## sapphire (alumina), C(Al)–Ca(Al) center, charge +1, spin 1/2, about C1 symmetry, nucleus: Al with 6 O at 1.83 to 1.97 Å, 1.83 Å from the atom with the most spin
PBEsol on HSE06 geometries results
remark: a lower, rearranged state exists; the isotropic part lacks core polarization
a_iso(²⁷Al): -19.2 MHz
²⁷Al anisotropic hyperfine constant b (A∥ = a + 2b): 0.66 MHz

## aluminum nitride (AlN), Sc(Al)–Ti(Al) center, charge -1, spin 1, about Cs symmetry, nucleus: Al with 4 N at 1.86 to 1.90 Å, 2.92 Å from the atom with the most spin, mean of 2 alike
r2SCAN on HSE06 geometries results
remark: the isotropic part lacks core polarization
a_iso(²⁷Al): 6.25 MHz
²⁷Al anisotropic hyperfine constant b (A∥ = a + 2b): 0.37 MHz